{"formula": "Si at the Σ9 (114)[1-10] symmetric tilt grain boundary in fcc Rh", "case": "substituting for Rh, 3.26 solute atoms per nm²", "xc": "PBEsol + Landauer transport", "remark": "the same calculation in r2SCAN missed its lab check on pure metals' clean boundaries; may not be converged", "ΔRA relative to the clean boundary [fΩ m²]": 0.049, "ASR (area-specific resistance) [fΩ m²]": 0.468, "average electron reflection coefficient [%]": 52.4, "Landauer–Büttiker conductance per unit area [×10¹⁵ S/m²]": 1.121}
{"formula": "fcc Ir Σ3(111)[1-10] symmetric tilt GB (coherent twin) with Sn solute", "case": "replacing Ir, 1.3 solute atoms per nm²", "xc": "PBEsol + Landauer transport", "remark": "the same calculation in r2SCAN missed its lab check on pure metals' clean boundaries; may not be converged", "ΔRA relative to the clean boundary [fΩ m²]": 0.0993, "ASR (area-specific resistance) [fΩ m²]": 0.196, "average electron reflection coefficient [%]": 27.3, "Landauer–Büttiker conductance per unit area [×10¹⁵ S/m²]": 1.393}
{"formula": "F segregated to the Σ3 (111)[1-10] symmetric tilt GB in body-centred cubic W", "case": "interstitial, 5.75 solute atoms/nm²", "xc": "PBEsol with spin–orbit coupling + Landauer transport", "remark": "the same calculation in r2SCAN missed its lab check on pure metals' clean boundaries; the solute changed the boundary's structure; may not be converged", "ΔRA relative to the clean boundary [fΩ m²]": 0.41, "ASR (area-specific resistance) [fΩ m²]": 1.85, "average electron reflection coefficient [%]": 59.5, "Landauer–Büttiker conductance per unit area [×10¹⁵ S/m²]": 0.3210}
{"formula": "P on the Si site at the Σ3 (112)[1-10] symmetric tilt GB in CaF₂-type CoSi2", "case": "0.96 solute atoms/nm²", "xc": "r2SCAN + Landauer transport", "remark": "this method missed its lab check on pure metals' clean boundaries; the solute hardly binds there; the solute's site lies off the boundary plane; may not be converged", "ΔRA relative to the clean boundary [fΩ m²]": 0.030, "ASR (area-specific resistance) [fΩ m²]": 1.74, "average electron reflection coefficient [%]": 58.5, "Landauer–Büttiker conductance per unit area [×10¹⁵ S/m²]": 0.3362}
{"formula": "Zn at the Σ5 (310)[001] symmetric tilt grain boundary in fcc Al", "case": "substituting for Al, 0.99 solute atoms per nm²", "xc": "r2SCAN + Landauer transport", "remark": "this method missed its lab check on pure metals' clean boundaries; may not be converged", "ΔRA relative to the clean boundary [fΩ m²]": 0.010, "ASR (area-specific resistance) [fΩ m²]": 0.355, "average electron reflection coefficient [%]": 33.8, "Landauer–Büttiker conductance per unit area [×10¹⁵ S/m²]": 0.9513}
{"formula": "Cu-for-Ni substitution at the (111) twin boundary of MnP-structure NiSi", "case": "0.88 solute atoms/nm²", "xc": "LAK + Landauer transport", "remark": "the same calculation in r2SCAN missed its lab check on pure metals' clean boundaries; may not be converged", "ΔRA relative to the clean boundary [fΩ m²]": -0.020, "ASR (area-specific resistance) [fΩ m²]": 1.60, "average electron reflection coefficient [%]": 49.3, "Landauer–Büttiker conductance per unit area [×10¹⁵ S/m²]": 0.3076}
{"formula": "Ta occupying Si sites at the (131) twin plane in C54 TiSi2", "case": "1.37 nm⁻² solute, setting a < b < c", "xc": "PBEsol + Landauer transport", "remark": "the same calculation in r2SCAN missed its lab check on pure metals' clean boundaries; may not be converged", "ΔRA relative to the clean boundary [fΩ m²]": 0, "ASR (area-specific resistance) [fΩ m²]": 1.92, "average electron reflection coefficient [%]": 54.4, "Landauer–Büttiker conductance per unit area [×10¹⁵ S/m²]": 0.2840}
{"formula": "Ta_Ru substitution at the Σ3 (111)[1-10] STGB in CsCl-type RuAl", "case": "3.24 solute atoms/nm²", "xc": "PBEsol + Landauer transport", "remark": "the same calculation in r2SCAN missed its lab check on pure metals' clean boundaries; may not be converged", "ΔRA relative to the clean boundary [fΩ m²]": 0.52, "ASR (area-specific resistance) [fΩ m²]": 2.02, "average electron reflection coefficient [%]": 73.7, "Landauer–Büttiker conductance per unit area [×10¹⁵ S/m²]": 0.3652}
{"formula": "manganese at a Σ7 (321)[-111] symmetrical tilt grain boundary in body-centered cubic molybdenum", "case": "replacing Mo, 5.38 solute atoms per nm²", "xc": "r2SCAN + Landauer transport", "remark": "this method missed its lab check on pure metals' clean boundaries; the solute changed the boundary's structure; the functionals differ widely on the added resistance; what a magnetic solute adds depends strongly on the functional; the functionals differ on the solute's moment; may not be converged", "ΔRA relative to the clean boundary [fΩ m²]": 0.224, "ASR (area-specific resistance) [fΩ m²]": 0.990, "average electron reflection coefficient [%]": 54.1, "Landauer–Büttiker conductance per unit area [×10¹⁵ S/m²]": 0.5467}
{"formula": "Sn substituting for Al at the Σ5 (310)[001] symmetric tilt grain boundary in θ-CuAl2", "case": "2.2 solute atoms/nm²", "xc": "LAK + Landauer transport", "remark": "the same calculation in r2SCAN missed its lab check on pure metals' clean boundaries; may include another fault beside the boundary; may not be converged", "ΔRA relative to the clean boundary [fΩ m²]": 0.037, "ASR (area-specific resistance) [fΩ m²]": 0.561, "average electron reflection coefficient [%]": 33.8, "Landauer–Büttiker conductance per unit area [×10¹⁵ S/m²]": 0.6020}
{"formula": "Zn-decorated (11-21)[1-100] symmetric tilt grain boundary in hcp Ru", "case": "replacing Ru, 2.39 solute atoms per nm²", "xc": "LAK + Landauer transport", "remark": "the same calculation in r2SCAN missed its lab check on pure metals' clean boundaries; may not be converged", "ΔRA relative to the clean boundary [fΩ m²]": 0.121, "ASR (area-specific resistance) [fΩ m²]": 0.519, "average electron reflection coefficient [%]": 44.9, "Landauer–Büttiker conductance per unit area [×10¹⁵ S/m²]": 0.8658}